First-principles data

* HfZrGe2O8 (Cmmm, orthorhombic): r2SCAN0 calculated band gap 4.4 eV
* Hg2SnGeP4 (I-4, tetragonal): DFT-HSE06 calculated smallest direct gap 0.586 eV, hole mass (harmonic mean over directions) 0.103 m_e, shear modulus (Hill average) 38.34 GPa, Young's modulus (Hill average) 97.59 GPa, elastic constant C11 106.0 GPa, elastic constant C12 53.15 GPa